We ran PBEsol on HSE06 geometries on a P-on-O substitution (P(O)) in MgO (magnesium oxide) (charge 0, spin 1/2, about D3d symmetry, nucleus: Mg with 6 O at 2.09 to 2.12 Å, 3.61 Å from the atom with the most spin, mean of 2 alike) (remark: the isotropic part lacks core polarization) and found that its isotropic ²⁵Mg hyperfine coupling a is 0.46 MHz and its axial ²⁵Mg hyperfine coupling b (A∥ = a + 2b) is -0.09 MHz.